With r2SCAN, we obtain for a Ti dopant on a Fe site (TiFe) in MgFe2O4 (magnesium iron oxide) [P2/m, #10] (1 in 8) a net spin moment of the cell of 4 μB and a largest spin moment on one atom of 3.747 μB.

With rVV10, we obtain for a vanadium dopant on a Mn site in MnPtSe4 (manganese platinum selenide) [C2/m, #12] (1 in 6) (remark: not the ground state; doubtful: the moment doesn't fit the electron count, so bands are partly filled on this k-mesh) a net spin moment of the cell of 16.11 μB and a largest spin moment on one atom of 3.038 μB.

With optB88-vdW, we obtain for a neutral Zn vacancy in H2ZnSO5 [C2/c] (36-atom cell) a net spin moment of the cell of 2 μB and a largest spin moment on one atom of 0.291 μB.

With r2SCAN, we obtain for a neutral Te-on-Pb antisite defect (TePb) (next to 6 Se) in Pb8SSe6Te [Cmmm, #65] (32-atom cell) (remark: doubtful: the moment doesn't fit the electron count, so bands are partly filled on this k-mesh) a net spin moment of the cell of 0.582 μB and a largest spin moment on one atom of 0.251 μB.

Calculations on a neutral vanadium-on-Ni antisite defect in Na2NiVF7 (sodium nickel vanadium fluoride) [Imma, #74] (44-atom cell) with r2SCAN+rVV10 (remark: not the ground state) yield a net spin moment of the cell of 17 μB and a largest spin moment on one atom of 1.977 μB.

Calculations on a Ga dopant on a Hg site (GaHg) (site 1 of 2) in Cl6Hg3Se2Zr [P2_1/c, #14] (16.7% Ga) with LDA (remark: doubtful: the moment doesn't fit the electron count, so bands are partly filled on this k-mesh) yield a net spin moment of the cell of 0.654 μB and a largest spin moment on one atom of 0.132 μB.

Calculations on an Ag dopant on a Mo site (AgMo) in α-MoO3 [Pnma, #62] (12.5% Ag) with PBEsol+SOC (remark: doubtful: the moment doesn't fit the electron count, so bands are partly filled on this k-mesh) yield a net spin moment of the cell of 2.14 μB, a largest spin moment on one atom of 0.847 μB and a largest orbital moment on one atom, in size of 0.014 μB.

Calculations on a H dopant on an O site (H_O) (site 2 of 2) in YBiV2O8 (yttrium bismuth vanadium oxide) [I-4m2, #119] (4.17% H) with r2SCAN+D3(BJ) yield a net spin moment of the cell of 1 μB.

With HISS, we obtain for a Ge dopant on a Bi site (GeBi) in a sheet of BiFSe2Sr (1 in 4) (remark: doubtful) a net spin moment of the cell of 0.500 μB and a largest spin moment on one atom of 0.122 μB.

With PBEsol, we obtain for a neutral Cu monovacancy (VCu) (site 1 of 2) in Cu2In2S6Si [Cc, #9] (44-atom cell) (remark: doubtful) a net spin moment of the cell of 0.212 μB and a largest spin moment on one atom of 0.029 μB.

With mBEEF, we obtain for a Sb dopant on a Se site (SbSe) in Ag2O3Se [P2_1/c, #14] (1 in 8) a net spin moment of the cell of 1 μB and a largest spin moment on one atom of 0.386 μB.

Calculations on Br substituting for Te (site 1 of 6) in a sheet of Sc2BiSbTe6 (1 in 12) with r2SCAN (remark: doubtful) yield a net spin moment of the cell of 0.333 μB and a largest spin moment on one atom of 0.050 μB.

Calculations on a Re dopant on a Ge site (ReGe) in As2Ge2Te5 [P-3m1, #164] (12.5% Re) with TASK (remark: doubtful: the moment doesn't fit the electron count, so bands are partly filled on this k-mesh) yield a net spin moment of the cell of 1.444 μB and a largest spin moment on one atom of 1.263 μB.

Calculations on F substituting for O (site 1 of 7) in PbFe2P4O14 [P-1] (1 in 28) with PBEsol (remark: not the ground state) yield a net spin moment of the cell of 19 μB and a largest spin moment on one atom of 3.897 μB.

Calculations on a neutral Zn monovacancy (VZn) (site 1 of 4) in S3TeZn4 [R3m, #160] (32-atom cell) with SCAN+rVV10 (remark: doubtful) yield a net spin moment of the cell of 0.222 μB and a largest spin moment on one atom of 0.044 μB.

With PBEsol, we obtain for a neutral N monovacancy (VN) in C6N6NiPt [Fm-3m, #225] (28-atom cell) a net spin moment of the cell of 5 μB and a largest spin moment on one atom of 1.551 μB.

Calculations on Sb substituting for Zn (next to 4 S) in Zn3S2Se [P31m] (16.7% Sb) with r2SCAN (remark: doubtful: the cells may be in different spin or electronic states, so their differences needn't come from the stated change) yield a net spin moment of the cell of 0.500 μB and a largest spin moment on one atom of 0.203 μB.

With r2SCAN, we obtain for a Pt dopant on an Ir site (PtIr) in SrIr2O6 (strontium iridium oxide) [P-31m, #162] (1 in 6) (remark: doubtful: two programs disagree under PBEsol) a net spin moment of the cell of 3.007 μB.

Calculations on a Hg dopant on an Al site (HgAl) (site 1 of 2) in InGaAl2N4 (indium gallium aluminum nitride) [I-4, #82] (1 in 8) with LDA (remark: doubtful) yield a net spin moment of the cell of 0.330 μB and a largest spin moment on one atom of 0.028 μB.

With MS0, we obtain for a neutral Au-on-Cr antisite defect (AuCr) in AuInCr4S8 (gold indium chromium sulfide) [F-43m, #216] (28-atom cell) a net spin moment of the cell of 19.08 μB and a largest spin moment on one atom of 2.948 μB.

With PBEsol+SOC, we obtain for a neutral Ba monovacancy (VBa) in Ba4C2CuNaO10 [I-42m, #121] (36-atom cell) a net spin moment of the cell of 1.998 μB, a largest spin moment on one atom of 0.418 μB and a largest orbital moment on one atom, in size of 0.002 μB.

Calculations on a neutral Si vacancy (site 3 of 5) in Ge11Si5 [Cm] (48-atom cell) with r2SCAN+rVV10 (remark: doubtful) yield a net spin moment of the cell of 0.214 μB and a largest spin moment on one atom of 0.021 μB.

With r2SCAN+D3(BJ)-ATM, we obtain for In substituting for Zn in Zn4P6N12O [I-43m] (1 in 8) a net spin moment of the cell of 1 μB and a largest spin moment on one atom of 0.195 μB.

With PBEsol, we obtain for a neutral Ga-on-Ni antisite defect (GaNi) in NiGaAlO4 (nickel gallium aluminum oxide) [Imma, #74] (28-atom cell) (remark: not the ground state; doubtful: the moment doesn't fit the electron count, so bands are partly filled on this k-mesh) a net spin moment of the cell of 5.207 μB and a largest spin moment on one atom of 1.439 μB.

Calculations on a neutral P monovacancy (VP) in BaCuPS4 [I-4, #82] (28-atom cell) with mTASK yield a net spin moment of the cell of 1 μB and a largest spin moment on one atom of 0.244 μB.

Calculations on a Sn dopant on an As site (SnAs) (site 3 of 3) in Al6As3P2Sb [P3m1, #156] (1 in 9) with DD-RSH-CAM (remark: doubtful) yield a net spin moment of the cell of 0.000 μB and a largest spin moment on one atom of 0.071 μB.

Calculations on Ti substituting for Bi in Cu2BiInSe4 [I-42m] (1 in 4) with DD-r2SCANH yield a net spin moment of the cell of 1 μB and a largest spin moment on one atom of 0.869 μB.

Calculations on a Na dopant on a Mg site (NaMg) in InMg2N4Sb [Pmn2_1, #31] (1 in 16) with LDA yield a net spin moment of the cell of 1 μB and a largest spin moment on one atom of 0.451 μB.

With PBEsol+SOC, we obtain for an As dopant on a C site (AsC) (2-fold site) in C4CuK3N4 [R3c, #161] (1 in 8) a net spin moment of the cell of 0.999 μB, a largest spin moment on one atom of 0.287 μB and a largest orbital moment on one atom, in size of 0.221 μB.

With PBEsol, we obtain for Cu substituting for Sn in Sr3Sn2O7 [Cmcm] (1 in 4) (remark: doubtful) a net spin moment of the cell of 0.375 μB and a largest spin moment on one atom of 0.161 μB.

Calculations on a Cu dopant on a Ni site (CuNi) in intermetallic MnPd6Ni [P4/mmm, #123] (1 in 4) with LDA (remark: doubtful) yield a net spin moment of the cell of 22 μB.

Calculations on a H dopant on an O site (HO) (site 1 of 3) in K2O5S2 [P2_1/m, #11] (1 in 20) with r2SCAN+D3(BJ) yield a net spin moment of the cell of 1 μB and a largest spin moment on one atom of 0.166 μB.